Calculated properties

| crystal | space group | case | method | 1/τ_POP (holes, pure crystal, 900 K) [per ps] | deformation potential constant for holes [eV] | electronic contribution to the dielectric constant as entered in AMSET |
|---|---|---|---|---|---|---|
| Tl2BiSbTe4 | P2/m, #10 | temperature: 900, carriers: holes, doping: 19 | r²SCAN | 134.4 | 4.8 | 26.2 |